Calculated properties

* merenskyite (PdTe₂), iridium dopant on a palladium site, 16.7% Ir-doped: r²SCAN unit-cell parameter a 4.051 Å, unit-cell edge length c 5.311 Å, average distance from the dopant site to its 6 nearest neighbors 2.663 Å, volume change per atom 0.323 %
* Ge₂Sb₄Se₃Te₅ (space group R3m), tin dopant on an antimony site (site 1 of 4), 8.33% Sn-doped: rVV10 unit-cell parameter a 4.250 Å, unit-cell edge length c 82.25 Å, average distance from the dopant site to its 6 nearest neighbors 3.161 Å, volume change per atom -0.017 %
* Mn2Fe2Co2GaAl (space group P-4m2): GGA-PBEsol unit-cell parameter a 3.970 Å, unit-cell edge length c 5.625 Å
* Pt₃S₂Se₂Te₂ (space group Cm): GGA-PBEsol unit-cell parameter a 19.68 Å, cell length b 3.780 Å, unit-cell edge length c 4.979 Å, mass per unit volume 9.528 g/cm3, average nearest-neighbor distance 2.487 Å, β angle of the conventional unit cell 91.37 deg
* Cu₆SnWSe₈ (space group I4̄m2), cadmium dopant on a copper site, on 1 of 12 sublattice sites: GGA-PBEsol unit-cell parameter a 7.997 Å, unit-cell edge length c 11.29 Å, average distance from the dopant site to its 4 nearest neighbors 2.622 Å, volume change per atom 2.894 %
* Ta₂Nb₂V₃C₇ (space group R3̄m): r²SCAN unit-cell parameter a 3.083 Å, unit-cell edge length c 52.30 Å
* La₂Cu₂O₅ (space group Pbam), indium dopant on a copper site, on 1 of 8 sublattice sites: r²SCAN unit-cell parameter a 5.561 Å, cell length b 10.47 Å, unit-cell edge length c 3.923 Å, average distance from the dopant site to its 4 nearest neighbors 2.075 Å, volume change per atom 2.644 %
* AgCu₂PS₄ (space group Pmn2₁), platinum dopant on a copper site, on 1 of 8 sublattice sites: r²SCAN unit-cell parameter a 7.725 Å, cell length b 6.219 Å, unit-cell edge length c 6.220 Å, volume change per atom 1.107 %
* ordered Ge₀.₄Si₀.₆C (space group Imm2): r²SCAN unit-cell parameter a 2.907 Å, cell length b 2.941 Å, unit-cell edge length c 29.35 Å
* Ca₂YGa₆ (space group P6/mmm): GGA-PBEsol (remark: doubtful) unit-cell parameter a 7.531 Å, unit-cell edge length c 3.800 Å, shortest interatomic distance 2.499 Å
* CaPt₇Bi₂P₂ (space group I4/mmm), nickel dopant on a platinum site (12-fold site), on 1 of 14 sublattice sites: r²SCAN unit-cell parameter a 3.982 Å, unit-cell edge length c 29.23 Å, average distance from the dopant site to its 12 nearest neighbors 2.887 Å, volume change per atom -0.702 %
* ordered MoS₁.₅Te₀.₅ (space group Pmm2): r2SCAN+rVV10 unit-cell parameter a 3.261 Å, cell length b 13.15 Å, unit-cell edge length c 5.620 Å
* monoclinic BaIrO₃ (space group C2/m), lead dopant on an iridium site (site 4 of 4), on 1 of 6 sublattice sites: r²SCAN unit-cell parameter a 10.10 Å, cell length b 5.800 Å, unit-cell edge length c 15.47 Å, average distance from the dopant site to its 6 nearest neighbors 2.235 Å, volume change per atom 4.370 %
* Ti₂Ta₂AlC₃ (space group P3m1): r²SCAN unit-cell parameter a 3.096 Å, unit-cell edge length c 23.85 Å
* MgPtPdGe (space group F4̄3m): r²SCAN unit-cell parameter a 6.251 Å
* CoNi₂ (space group C2/c): r²SCAN unit-cell parameter a 4.231 Å, cell length b 7.467 Å, unit-cell edge length c 4.219 Å, mass per unit volume 9.227 g/cm3, average nearest-neighbor distance 2.445 Å, β angle of the conventional unit cell 107.8 deg